Simulation summary

With MACE-MPA-0 (machine-learned potential), we obtain for HfO7SnSr3 [No. 107] (+2.25% biaxial strain in the (001) plane) an energy relative to the unstrained cell of 11.37 meV/atom and a mean in-plane stress, positive in tension of 5.202 GPa.
With r2SCAN+rVV10, we obtain for PbGe3Te4 [Pm] (remark: doubtful: the gap is so narrow that the bands may be inverted) an electron effective mass of 0.17 m_e.
Calculations on AlGaIn4P6 [No. 8] with PET-OMAD-S (machine-learned potential) yield a formation energy of -0.28 eV/atom.
Calculations on zirconium(IV) nitride (Zr3N4) [No. 220] with DFT (PBEsol) yield a lowest optical phonon at the zone centre (negative if imaginary) of 59.64 cm⁻¹, a mean electronic relative permittivity of 7.373, a long-wavelength refractive index (mean over directions) of 2.715 and a birefringence (extraordinary less ordinary index) of 0.000. As measured, Zr3N4 (phase not stated) has a refractive index of 3.2.
With PET-OMAD-S (machine-learned potential), we obtain for NaCl-type gallium arsenide a shear modulus (Hill average) of 24.22 GPa, a Young's modulus (Hill average) of 65.70 GPa and an energy relative to the zinc blende structure of 263.6 meV/atom. Experiment gives GaAs (F-43m) a Young's modulus of 118 GPa. Experiment gives GaAs (phase not stated) a shear modulus of 46.6 GPa (isotropic average).
Calculations on SnSe2 [Ibam] (+0.5% uniaxial strain along [100]) with r2SCAN+D3(BJ) yield a longest distance from Se to its first shell of neighbours of 2.553 Å.
With HSE03, we obtain for a sheet of SnBiSbSe4 a calculated smallest direct gap of 1.067 eV.
With WC, we obtain for a sheet of WTe2 (+1% biaxial strain in its plane) a lowest optical phonon at the zone centre (negative if imaginary) of 119.3 cm⁻¹.